Task: estimate the DFT (r2SCAN) result for the (0 1 0) facet of Sc4Ga4Ti7GeNb4Sb4O48 [Cm, monoclinic].
Answer: E_surf 1.1 J/m2

Task: estimate the r²SCAN+D4 result for Bi2Ge3Se6 [Cm, monoclinic].
Answer: calculated band gap 0.7 eV

Task: estimate the DFT (PBEsol) result for ZrN [P-3m1, trigonal] (wavelength: 633, thickness: 10).
Answer: smallest eigenvalue of the plasma frequency tensor 3.52 eV, ratio of the second-largest to the largest principal plasma energy 0.59, R at 633 nm 47 %, plasmonic FOM (−Re ε/Im ε) at 633 nm 0.18, lightness L* 67 and a* value 6

Task: estimate the r²SCAN+U, with HSE06's ε∞ result for YFeO3 [R3c, rhombohedral].
Answer: εs 20

Q: What does DFT (r2SCAN) give for Ta2ReIr3Zn2 [Pn-3m, cubic] (ISPIN = 1)?
A: The calculated band gap is 0.0 eV.

Task: estimate the r²SCAN+rVV10 result for (ClO2)PF6 [C2/c, monoclinic].
Answer: heat of formation -1.8 eV per atom

Task: estimate the self-consistent phonons (a learned potential corrected by r²SCAN+rVV10, on DFT's structure as the potential relaxed it when warm) result for Mg5Pd5Sb [P3m1, trigonal] (temperature: 300).
Answer: lowest static mode wavenumber in the superlattice at 300 K from SCPH using an r2SCAN-corrected machine-learned force field 32 cm⁻¹, static ω of the softest cell-doubling phonon (T = 300 K, SCPH, r²SCAN-corrected ML potential) 32 cm⁻¹, static SCPH frequency of the lowest zone-center optical mode at 300 K using an r2SCAN-corrected MLIP 55 cm⁻¹, degree of anharmonicity at 300 K with zero-point vibrations included (SCPH, ML potential corrected to r2SCAN) 0.21, mean atomic volume at 300 K by SCPH with an r²SCAN-corrected machine-learned force field 17.17 Å³/atom and F_vib(300 K, SCPH, r2SCAN-corrected MLIP) -20.0 meV/atom

Task: estimate the hybrid DFT (HSE06) result for MgAl2GeN4 [Pmn21, orthorhombic].
Answer: magnetization M 0.0 μB per atom

Q: What does DFT (r2SCAN) give for NbP2 [C2/m, monoclinic]?
A: The magnetization M is 0.0 μB per atom.

Q: What does phonons at Γ and the response to a field (r²SCAN) give for B1 InN?
A: The ε_static as supplied to AMSET is 34.5 and the effective PO phonon energy ħω_PO is 69 meV.

Q: What does DFT (r2SCAN) give for CaAuSi3 [I4mm, tetragonal]?
A: The volumetric mass density is 5.77 g/cm^3, the energy relative to competing phases is 114 meV/atom, the cohesive energy is 4.23 eV per atom and the density of states at the Fermi level is 0.25 per eV per atom.

Task: estimate the Boltzmann equation in r²SCAN result for KNaLiP7 [P-1] (temperature: 300).
Answer: κl,avg at T = 300 K (r²SCAN) 0.76 W/mK, minimum principal component of κph(300 K) from the BTE at the r²SCAN level 0.61 W/mK, ratio of largest to smallest principal lattice thermal conductivity at 300 K from the phonon Boltzmann equation at the r²SCAN level 1.49, mean fractional phonon linewidth at T = 300 K from r²SCAN Boltzmann transport calculations 4.00 % and fraction of the phonon thermal conductivity carried by interband tunneling at 300 K (r2SCAN BTE) 20.00 %